DFT results

Crystal & Symmetry & Method & Resistivity ρ at 300 K [μΩ-cm] \\
\hline
ScMgCuAu & F$\bar{4}$3m & r2SCAN & 14.9 \\